Calculated properties

1. 2H-aluminium nitride, V_N-Y_Al pair, charge 0, spin 1/2, about Cs symmetry, nucleus: N with 4 Al at 1.87 to 1.89 Å, 4.18 Å from the atom with the most spin, mean of 2 alike: HSE isotropic ¹⁴N hfcc 8.29 MHz, nitrogen-14 anisotropic hyperfine parameter (A∥ − a)/2 1.09 MHz, ¹⁴N nuclear quadrupole coupling constant -0.08 MHz, N↑ − N↓ in the atom's Voronoi cell 0.021 electrons, N_s↑ − N_s↓ in the atom's PAW sphere 0.003 electrons, PAW-sphere p spin population of the atom 0.013 electrons